Simulation summary

* CuNiMg2 (Fm-3m, No. 225), (110) surface, 4.3 Å slab: DFT-PBEsol density of states within about 0.2 eV of the Fermi energy 0.573 states/eV per atom
* Al6Ti7 (R-3m, No. 166): DFT-r2SCAN lattice parameter a 5.172 Å, length of lattice vector c 27.53 Å
* ZnCdSiGeAs4 (I-4, No. 82): HSEsol me* 0.08 m0
* Al2Cu3Ti5 (P3m1, No. 156), neutral Al-on-Cu antisite (site 2 of 3), 40-atom supercell, elemental reference states: DFT-r2SCAN formation enthalpy -0.72 eV
* Zn5S4Te (I-4, No. 82), (100) surface, 17.4 Å slab: DFT-HSE06 calculated minimum direct band gap 2.625 eV
* Ta5W3 (Im-3m): r2SCAN+D3(BJ)-ATM+SOC density of states within about 0.4 eV of the Fermi energy 0.914 states/eV per atom
* Sn2RhCo3Sc2 (Fmmm, No. 69): MACE-MPA-0 (machine-learned potential) atomic volume 15.4 Å³ per atom
* CdAlSbSe (R3m), (11-20) surface, 10.8 Å film: r2SCAN+D4 valence band maximum below the vacuum level 5.41 eV
* AuRbS2 (P4/mbm, No. 127): DFT-PBEsol heat of formation -0.61 eV per atom
* InCo4Se8 (F-43m, No. 216), substitutional Ge impurity at the In site, 1-in-4 replacement: DFT-r2SCAN density of states within about 0.4 eV of the Fermi energy 0.497 states/eV per atom
* MnSc2Mg2S6 (C2/m, No. 12): DFT-r2SCAN me* 0.58 m0
* Pd2NiZn (Fm-3m), Pt substituting for Pd, 1 in 16: DFT-r2SCAN (remark: doubtful: the cells may be in different spin or electronic states, so their differences needn't come from the stated change) substitution energy E_sub -0.38 eV
* NiMnBi2O6 (P21/c, No. 14), substitutional Sn impurity at the Bi site, 1-in-8 replacement: r2SCAN+rVV10 substitution energy E_sub 0.06 eV
* GaZr2C (R-3m, No. 166), (11-20) surface, 6.6 Å slab: DFT-PBEsol γ_surf 2.33 J/m²
* Sn2Ge8S2Te7Se (Pm, No. 6): DFT-HSE06 (remark: doubtful: it includes the strain energy of another functional's geometry) mixing enthalpy with respect to R3m SnGe4SSe4 and R3m SnGe4STe4 3.953 meV atom⁻¹
* ThCr2Si2-type Co2LaSi2: DFT-r2SCAN density of states within about 0.4 eV of the Fermi energy 0.695 states/eV per atom
* chalcopyrite AlCuTe2, substitutional Ge impurity at the Te site, 1-in-16 replacement: SG4 substitution energy E_sub 1.89 eV
* Zr5Sb3As (P63/mcm, No. 193), substitutional Pb impurity at the Sb site, 1-in-12 replacement: DFT-PBEsol substitution energy E_sub 0.80 eV
* Co6W3Ta (P1, No. 1): DFT-r2SCAN avg. distance from W to its 8 NNs 2.563 Å
* MnFeRh4Al2 (P4/mmm), Ag substituting for Rh, 1 in 16: DFT-PBEsol substitution energy E_sub 1.67 eV
* TiMgO3 (P-1, No. 2), (100) surface, 20.1 Å slab: DFT (LDA) electron affinity 2.21 eV
* SrNiGe2 (Cmmm), (100) surface, 4.1 Å film: DFT-HSE06 calculated band gap Eg 0.00 eV
* Cd2Hg2ZnS5 (Cm), (010) surface, 4.1 Å film: SOGGA valence band maximum below the vacuum level 5.75 eV
* Ir4La2AsP3 (P-4m2, No. 115), neutral Ir interstitial, 30-atom supercell: DFT-r2SCAN largest host-atom relaxation distance 1.209 Å
* HfZrN2 (P321): DFT-HSE06 density of states within about 0.4 eV of the Fermi energy 0.400 states/eV per atom
* Mg2La8In (C2/m), (110) surface, 10.4 Å film: DFT-PBEsol density of states within about 0.2 eV of the Fermi energy 1.396 states/eV per atom
* Nb2TiHfGe2 (I4mm, No. 107): PET-OMat-S (machine-learned potential) B0 143 GPa
* Hf6TiC7 (R-3m): optB88-vdW density of states within about 0.4 eV of the Fermi energy 0.143 states/eV per atom
* AlWO4 (Cmmm, No. 65): DFT-r2SCAN density of states within about 0.4 eV of the Fermi energy 0.170 states/eV per atom
* AuAgCs2Cl4F2 (Fmmm, No. 69): DFT-HSE06 (remark: doubtful: two programs disagree under PBEsol) average F nearest-neighbor distance 1.941 Å, average Cl nearest-neighbor distance 2.337 Å
* AuPt2 (I4/mmm, No. 139), (110) surface, 5.9 Å slab: DFT-HSE06 (remark: doubtful: it includes the strain energy of another functional's geometry) γ_surf 1.66 J/m²
* AlPd8Fe2 (C2/m, No. 12), (100) surface, 6.6 Å slab: DFT-r2SCAN mean NN distance 2.527 Å, geometric slab thickness excluding atomic radii 5.153 Å, separation of the closest pair of atoms 2.469 Å